Calculations on PbSnGe3Si3 (Pm, No. 6) with PBEsol yield a K0 of 62 GPa.

Calculations on beta-cristobalite silica (I-42d, No. 122) (+1.2% [110]/[001] shear strain) with BKS (force field) (remark: doubtful: this method may have relaxed the cell to another structure than the given one) yield an energy difference ΔE with respect to the unstrained lattice of 0.581 meV atom⁻¹ and a shear stress τ of 0.905 GPa.

With PBEsol, we obtain for In2Ru3W (P4/mmm, No. 123) a cell volume per atom of 15.7 Å³ per atom.

Calculations on scheelite-type scandium vanadate (I4_1/a, No. 88) with OFR2 yield a heat of formation of -2.99 eV per atom.

With WC, we obtain for barium zincate (Cmcm, No. 63) a calculated direct gap Eg,dir of 2.289 eV.

Calculations on Cs2Cu2SSe (Amm2) with PBEsol yield an ε(0) of 8.1.

With r²SCAN+rVV10, we obtain for AlV2Nb (I4/mmm, No. 139) a cell volume per atom of 15.0 Å³ per atom.

Calculations on ZnBeSe2 (R3m, No. 160) ([0001] axis strained uniaxially by +3%) with r²SCAN yield an energy difference ΔE with respect to the unstrained lattice of 7.109 meV atom⁻¹ and a uniaxial stress (tension positive) of 3.872 GPa.

Calculations on cesium niobate (P4mm, No. 99) with r²SCAN yield a calculated density of 5.035 g/cm³, an average nearest-neighbor distance of 2.113 angstrom, a lattice constant a of 3.833 angstrom, a unit-cell parameter c of 6.148 angstrom and a Cs-site bond length averaged over the 12 nearest neighbours of 3.334 angstrom.

Calculations on Cu2ScYO4 (P-3m1, No. 164) with r²SCAN+D3(BJ) (remark: doubtful) yield a hole conductivity effective mass (directional harmonic mean) of 4.681 mₑ.

With r²SCAN, we obtain for VAlBa2O6 (Fm-3m, No. 225) a frequency of the lowest Γ-point optical mode (negative values denote imaginary frequencies) of 149.2 cm-1.

With PBEsol, we obtain for AgFr2Cl5 (P4/mmm, No. 123) a heat of formation of -1.19 eV per atom.

With MACE-MPA-0 (machine-learned potential), we obtain for Ir7Nb (Fm-3m, No. 225) a longitudinal sound speed in the polycrystalline material of 5.706 km s⁻¹, a speed of sound (shear waves, polycrystal) of 3.128 km s⁻¹ and a θD from elastic constants of 423.1 K.

Calculations on ZnMgBa6O8 (R32, No. 155) with MACE-MPA-0 (machine-learned potential) yield a K0 of 67 GPa.

Calculations on TiV2SiC4 (P3m1, No. 156) ([0001] axis strained uniaxially by +0.75%) with MS-PBEl yield a calculated energy gap of 0.00 eV.

With vdW-DF3-opt1, we obtain for LiBiTi2O6 (P4mm) (remark: doubtful: the cell is unstable against strain in DFT) a Hill shear modulus of 18.35 GPa, a Hill-averaged Young's modulus of 51.02 GPa, a C11 of 240.9 GPa, a C12 of 43.65 GPa, a C13 of 69.58 GPa and a C33 of 56.75 GPa.

With TASK, we obtain for TeSe5 (C2, No. 5) an effective mass of electrons of 0.12 mₑ.

With HISS+SOC, we obtain for Nb3TaAsN3 (Pmm2, No. 25) a cell volume per atom of 12.2 Å³ per atom.

With rev-vdW-DF2, we obtain for ZnPt3 (P4/mmm, No. 123) a DOS within ~0.2 eV of EF of 0.967 states/eV per atom and an avg. Fermi velocity vF of 4.017 10⁵ m/s.

With r²SCAN, we obtain for Ba2Sc2AsP (Imma) a DOS within ~0.4 eV of EF of 0.877 states/eV per atom, a max. Γ phonon freq. (computed cell) of 300.0 cm-1 and a mixing enthalpy with respect to P4/nmm BaScAs and P4/nmm BaScP of 1.912 meV atom⁻¹.

Calculations on Ga2AgSc3 (P4/mmm, No. 123) with PET-OMat-S (machine-learned potential) (remark: doubtful: it relaxed to a cell whose proportions differ from the given one's by over 8%) yield a heat of formation of -0.50 eV per atom.

Calculations on MgZnTe2 (Pmc21) (+2.4% biaxial strain in the (100) plane) with r²SCAN yield an ε(0) of 9.1.

Calculations on In2AuAg (P-3m1, No. 164) with HSE06 yield a calculated energy gap of 0.00 eV.

With r²SCAN, we obtain for In2BaSb (P4mm, No. 99) a DOS within ~0.2 eV of EF of 0.242 states/eV per atom, an avg. Fermi velocity vF of 6.398 10⁵ m/s, a direction-averaged Drude plasma frequency of 2.930 eV, a Drude ħω_p (ab-plane component) of 3.539 eV, an unscreened plasma frequency along c of 0.837 eV and a direction-averaged ρλ of 41.72 10⁻¹⁶ Ω m².

Calculations on GeSnSe2 (P4/mmm) with PBEsol yield a cell volume per atom of 24.0 Å³ per atom.

Calculations on GaYCO (R-3m, No. 166) with SevenNet-l3i5+D3(BJ) (machine-learned potential) yield a heat of formation of -1.41 eV per atom.

With PET-OMAD-S (machine-learned potential), we obtain for Ga2TiMg (P4/mmm, No. 123) a Hill shear modulus of 53.85 GPa, a Hill-averaged Young's modulus of 132.8 GPa, a C11 of 131.7 GPa, a C12 of 42.49 GPa, a C13 of 62.26 GPa and a C33 of 158.7 GPa.

Calculations on TiNbNi2Zn2 (P-3m1) with r²SCAN (remark: without LO-TO splitting) yield an ω_max(Γ) of 320 cm-1.

With GFN1-xTB (tight binding), we obtain for ZrTi4N4 (I4/m, No. 87) (biaxially strained by -3% in the (001) plane) a cell volume per atom of 10.1 Å³ per atom.

Calculations on Bi2Mn2Eu (P-3m1, No. 164) with r²SCAN (remark: not the ground state; without LO-TO splitting) yield an ω_max(Γ) of 161 cm-1.

Calculations on Cs2SCl6 (Fm-3m, No. 225) with PET-OMAD-S (machine-learned potential) yield a frequency of the lowest Γ-point optical mode (negative values denote imaginary frequencies) of 49.76 cm-1.

Calculations on AlWTa (Fmm2, No. 42) with HSE06 yield a DOS within ~0.2 eV of EF of 0.278 states/eV per atom.